Calculated properties

Task: estimate the r2SCAN + spin-orbit coupling result for valence-band holes in NaTmS<sub>2</sub> (R-3m).
Answer: thermoelectric power (TEP) at 900 K with doping of 1e+18 per cubic centimetre 743 uV/K, thermoelectric power (TEP) at 900 K with doping of 1e+19 per cubic centimetre 545 uV/K, thermoelectric power (TEP) at 900 K with doping of 1e+20 per cubic centimetre 351 uV/K and thermoelectric power (TEP) at 900 K with doping of 1e+21 per cubic centimetre 177 uV/K

Task: estimate the r2SCAN + spin-orbit coupling result for electrons in Th3Sb4 (I-43d) (remark: The undoped crystal's own electrons and holes change the coefficient by 10 μV/K or more up to 10¹⁹ per cm³ at 300 K, up to 10²⁰ at 600 K and up to 10²⁰ at 900 K, and the second set's often at heavier doping and lower temperature too. Those values, of which some even have their sign reversed, hang on the gap, and on giving electrons and holes the same relaxation time. r2SCAN usually makes a gap too narrow. HSE06 gives these bands a gap of 0.07 eV).
Answer: thermoelectric power (TEP) at 900 K with doping of 1e+18 per cubic centimetre 3 uV/K, thermoelectric power (TEP) at 900 K with doping of 1e+19 per cubic centimetre -9 uV/K, thermoelectric power (TEP) at 900 K with doping of 1e+20 per cubic centimetre -92 uV/K and thermoelectric power (TEP) at 900 K with doping of 1e+21 per cubic centimetre -104 uV/K

Q: What does r2SCAN + spin-orbit coupling give for mobile electrons in PtGeSe (Pca2<sub>1</sub>) (remark: The undoped crystal's own electrons and holes change the coefficient by 10 μV/K or more up to 10¹⁸ per cm³ at 600 K and up to 10¹⁹ at 900 K, and the second set's often at heavier doping and lower temperature too. Those values hang on the gap, and on giving electrons and holes the same relaxation time. r2SCAN usually makes a gap too narrow. HSE06 gives these bands a gap of 0.86 eV)?
A: The thermoelectric power (TEP) at 900 K with doping of 1e+18 per cubic centimetre is -200 uV/K, the thermoelectric power (TEP) at 900 K with doping of 1e+19 per cubic centimetre is -349 uV/K, the thermoelectric power (TEP) at 900 K with doping of 1e+20 per cubic centimetre is -204 uV/K and the thermoelectric power (TEP) at 900 K with doping of 1e+21 per cubic centimetre is -96 uV/K.

Q: What does HSE06 + spin-orbit coupling give for valence-band holes in Ba<sub>2</sub>LaTaO<sub>6</sub> (R-3)?
A: The thermoelectric power (TEP) at 900 K with doping of 1e+18 per cubic centimetre is 884 uV/K, the thermoelectric power (TEP) at 900 K with doping of 1e+19 per cubic centimetre is 686 uV/K, the thermoelectric power (TEP) at 900 K with doping of 1e+20 per cubic centimetre is 488 uV/K and the thermoelectric power (TEP) at 900 K with doping of 1e+21 per cubic centimetre is 290 uV/K.

Q: What does r2SCAN + spin-orbit coupling give for valence-band holes in thorium nitride iodide (ThNI) (P4/nmm)?
A: The thermoelectric power (TEP) at 900 K with doping of 1e+18 per cubic centimetre is 727 uV/K, the thermoelectric power (TEP) at 900 K with doping of 1e+19 per cubic centimetre is 530 uV/K, the thermoelectric power (TEP) at 900 K with doping of 1e+20 per cubic centimetre is 343 uV/K and the thermoelectric power (TEP) at 900 K with doping of 1e+21 per cubic centimetre is 198 uV/K.

Q: What does r2SCAN + spin-orbit coupling give for holes in RbAlO2 (Fd-3m)?
A: The thermoelectric power (TEP) at 900 K with doping of 1e+18 per cubic centimetre is 844 uV/K, the thermoelectric power (TEP) at 900 K with doping of 1e+19 per cubic centimetre is 645 uV/K, the thermoelectric power (TEP) at 900 K with doping of 1e+20 per cubic centimetre is 447 uV/K and the thermoelectric power (TEP) at 900 K with doping of 1e+21 per cubic centimetre is 248 uV/K.

Q: What does HSE06 + spin-orbit coupling give for mobile electrons in La<sub>2</sub>CuSbS<sub>5</sub> (Ima2)?
A: The thermoelectric power (TEP) at 900 K with doping of 1e+18 per cubic centimetre is -699 uV/K, the thermoelectric power (TEP) at 900 K with doping of 1e+19 per cubic centimetre is -501 uV/K, the thermoelectric power (TEP) at 900 K with doping of 1e+20 per cubic centimetre is -303 uV/K and the thermoelectric power (TEP) at 900 K with doping of 1e+21 per cubic centimetre is -109 uV/K.

Q: What does HSE06 + spin-orbit coupling give for valence-band holes in 2H delafossite copper gallium oxide?
A: The thermoelectric power (TEP) at 900 K with doping of 1e+18 per cubic centimetre is 888 uV/K, the thermoelectric power (TEP) at 900 K with doping of 1e+19 per cubic centimetre is 690 uV/K, the thermoelectric power (TEP) at 900 K with doping of 1e+20 per cubic centimetre is 491 uV/K and the thermoelectric power (TEP) at 900 K with doping of 1e+21 per cubic centimetre is 290 uV/K.

Task: estimate the HSE06 + spin-orbit coupling result for holes in BaY2S4 (Pnma).
Answer: thermoelectric power (TEP) at 900 K with doping of 1e+18 per cubic centimetre 676 uV/K, thermoelectric power (TEP) at 900 K with doping of 1e+19 per cubic centimetre 478 uV/K, thermoelectric power (TEP) at 900 K with doping of 1e+20 per cubic centimetre 285 uV/K and thermoelectric power (TEP) at 900 K with doping of 1e+21 per cubic centimetre 124 uV/K

Task: estimate the r2SCAN + spin-orbit coupling result for holes in MoO3 (Cmcm) (remark: The undoped crystal's own electrons and holes change the coefficient by 10 μV/K or more up to 10¹⁸ per cm³ at 300 K, up to 10²⁰ at 600 K and up to 10²⁰ at 900 K, and the second set's often at heavier doping and lower temperature too. Those values, of which some even have their sign reversed, hang on the gap, and on giving electrons and holes the same relaxation time. r2SCAN usually makes a gap too narrow. HSE06 gives these bands a gap of 1.10 eV).
Answer: thermoelectric power (TEP) at 900 K with doping of 1e+18 per cubic centimetre -171 uV/K, thermoelectric power (TEP) at 900 K with doping of 1e+19 per cubic centimetre -152 uV/K, thermoelectric power (TEP) at 900 K with doping of 1e+20 per cubic centimetre 112 uV/K and thermoelectric power (TEP) at 900 K with doping of 1e+21 per cubic centimetre 173 uV/K

Task: estimate the r2SCAN + spin-orbit coupling result for mobile electrons in Ba<sub>2</sub>AlH<sub>7</sub> (C2/c).
Answer: thermoelectric power (TEP) at 900 K with doping of 1e+18 per cubic centimetre -729 uV/K, thermoelectric power (TEP) at 900 K with doping of 1e+19 per cubic centimetre -531 uV/K, thermoelectric power (TEP) at 900 K with doping of 1e+20 per cubic centimetre -333 uV/K and thermoelectric power (TEP) at 900 K with doping of 1e+21 per cubic centimetre -142 uV/K

Task: estimate the r2SCAN + spin-orbit coupling result for mobile electrons in ordered Cd<sub>0.8</sub>Zn<sub>0.2</sub>Se (R3m).
Answer: thermoelectric power (TEP) at 900 K with doping of 1e+18 per cubic centimetre -356 uV/K, thermoelectric power (TEP) at 900 K with doping of 1e+19 per cubic centimetre -175 uV/K and thermoelectric power (TEP) at 900 K with doping of 1e+20 per cubic centimetre -58 uV/K

Q: What does HSE06 + spin-orbit coupling give for valence-band holes in Al<sub>2</sub>SiTe (I-42d)?
A: The thermoelectric power (TEP) at 900 K with doping of 1e+18 per cubic centimetre is 668 uV/K, the thermoelectric power (TEP) at 900 K with doping of 1e+19 per cubic centimetre is 471 uV/K, the thermoelectric power (TEP) at 900 K with doping of 1e+20 per cubic centimetre is 282 uV/K and the thermoelectric power (TEP) at 900 K with doping of 1e+21 per cubic centimetre is 125 uV/K.

Task: estimate the r2SCAN + spin-orbit coupling result for mobile electrons in orthorhombic strontium zirconate (Pnma).
Answer: thermoelectric power (TEP) at 900 K with doping of 1e+18 per cubic centimetre -723 uV/K, thermoelectric power (TEP) at 900 K with doping of 1e+19 per cubic centimetre -525 uV/K, thermoelectric power (TEP) at 900 K with doping of 1e+20 per cubic centimetre -331 uV/K and thermoelectric power (TEP) at 900 K with doping of 1e+21 per cubic centimetre -158 uV/K

Task: estimate the r2SCAN + spin-orbit coupling result for mobile electrons in magnesium sulfide (MgS) (F-43m).
Answer: thermoelectric power (TEP) at 900 K with doping of 1e+18 per cubic centimetre -570 uV/K, thermoelectric power (TEP) at 900 K with doping of 1e+19 per cubic centimetre -377 uV/K, thermoelectric power (TEP) at 900 K with doping of 1e+20 per cubic centimetre -214 uV/K and thermoelectric power (TEP) at 900 K with doping of 1e+21 per cubic centimetre -87 uV/K

Q: What does r2SCAN + spin-orbit coupling give for holes in MgHgS2 (R3m) (remark: The undoped crystal's own electrons and holes change the coefficient by 10 μV/K or more up to 10¹⁸ per cm³ at 900 K, and the second set's often at heavier doping and lower temperature too. Those values hang on the gap, and on giving electrons and holes the same relaxation time. r2SCAN usually makes a gap too narrow. HSE06 gives these bands a gap of 1.68 eV)?
A: The thermoelectric power (TEP) at 900 K with doping of 1e+18 per cubic centimetre is 699 uV/K, the thermoelectric power (TEP) at 900 K with doping of 1e+19 per cubic centimetre is 523 uV/K, the thermoelectric power (TEP) at 900 K with doping of 1e+20 per cubic centimetre is 326 uV/K and the thermoelectric power (TEP) at 900 K with doping of 1e+21 per cubic centimetre is 140 uV/K.

Q: What does r2SCAN + spin-orbit coupling give for valence-band holes in SrPdTeO<sub>6</sub> (P312)?
A: The thermoelectric power (TEP) at 900 K with doping of 1e+18 per cubic centimetre is 823 uV/K, the thermoelectric power (TEP) at 900 K with doping of 1e+19 per cubic centimetre is 625 uV/K, the thermoelectric power (TEP) at 900 K with doping of 1e+20 per cubic centimetre is 427 uV/K and the thermoelectric power (TEP) at 900 K with doping of 1e+21 per cubic centimetre is 233 uV/K.

Q: What does r2SCAN + spin-orbit coupling give for valence-band holes in lead zirconate (PbZrO<sub>3</sub>) (R-3c)?
A: The thermoelectric power (TEP) at 900 K with doping of 1e+18 per cubic centimetre is 728 uV/K, the thermoelectric power (TEP) at 900 K with doping of 1e+19 per cubic centimetre is 530 uV/K, the thermoelectric power (TEP) at 900 K with doping of 1e+20 per cubic centimetre is 334 uV/K and the thermoelectric power (TEP) at 900 K with doping of 1e+21 per cubic centimetre is 155 uV/K.

Task: estimate the HSE06 + spin-orbit coupling result for valence-band holes in Ag<sub>3</sub>InGa<sub>2</sub>Se<sub>6</sub> (I-4).
Answer: thermoelectric power (TEP) at 900 K with doping of 1e+18 per cubic centimetre 651 uV/K, thermoelectric power (TEP) at 900 K with doping of 1e+19 per cubic centimetre 456 uV/K, thermoelectric power (TEP) at 900 K with doping of 1e+20 per cubic centimetre 267 uV/K and thermoelectric power (TEP) at 900 K with doping of 1e+21 per cubic centimetre 114 uV/K

Q: What does r2SCAN + spin-orbit coupling give for valence-band holes in X2-LSO?
A: The thermoelectric power (TEP) at 900 K with doping of 1e+18 per cubic centimetre is 769 uV/K, the thermoelectric power (TEP) at 900 K with doping of 1e+19 per cubic centimetre is 571 uV/K, the thermoelectric power (TEP) at 900 K with doping of 1e+20 per cubic centimetre is 372 uV/K and the thermoelectric power (TEP) at 900 K with doping of 1e+21 per cubic centimetre is 165 uV/K.

Task: estimate the HSE06 + spin-orbit coupling result for mobile electrons in rynersonite (calcium metatantalate).
Answer: thermoelectric power (TEP) at 900 K with doping of 1e+18 per cubic centimetre -744 uV/K, thermoelectric power (TEP) at 900 K with doping of 1e+19 per cubic centimetre -546 uV/K, thermoelectric power (TEP) at 900 K with doping of 1e+20 per cubic centimetre -349 uV/K and thermoelectric power (TEP) at 900 K with doping of 1e+21 per cubic centimetre -166 uV/K

Task: estimate the HSE06 + spin-orbit coupling result for valence-band holes in YAsS (Pnma).
Answer: thermoelectric power (TEP) at 900 K with doping of 1e+18 per cubic centimetre -61 uV/K, thermoelectric power (TEP) at 900 K with doping of 1e+19 per cubic centimetre -27 uV/K and thermoelectric power (TEP) at 900 K with doping of 1e+20 per cubic centimetre 80 uV/K

Task: estimate the HSE06 + spin-orbit coupling result for electrons in Cu6TaVS8 (P-4m2).
Answer: thermoelectric power (TEP) at 900 K with doping of 1e+18 per cubic centimetre -745 uV/K, thermoelectric power (TEP) at 900 K with doping of 1e+19 per cubic centimetre -547 uV/K, thermoelectric power (TEP) at 900 K with doping of 1e+20 per cubic centimetre -350 uV/K and thermoelectric power (TEP) at 900 K with doping of 1e+21 per cubic centimetre -165 uV/K

Q: What does HSE06 + spin-orbit coupling give for electrons in Ag2InBS4 (I-4)?
A: The thermoelectric power (TEP) at 900 K with doping of 1e+18 per cubic centimetre is -445 uV/K, the thermoelectric power (TEP) at 900 K with doping of 1e+19 per cubic centimetre is -252 uV/K and the thermoelectric power (TEP) at 900 K with doping of 1e+20 per cubic centimetre is -96 uV/K.